Simulation summary

When the dissociative attachment process e + SF5Br → F + SF4Br⁻ in the gas phase is calculated with ωB97M-V//ωB97X-D3(BJ) (remark: not checked against measurements), the minimum energy thermochemically required for the reaction at 0 K is -0.60 eV.

When the dipolar dissociation (DD) channel e⁻ + VO2Cl → O⁻ + [VOCl]⁺ + e⁻ (gas phase) is calculated with r2SCAN-D4//ωB97X-D3(BJ) (remark: not checked against measurements; an electronic state is unsure), the minimum energy thermochemically required for the reaction at 0 K is 12.94 eV.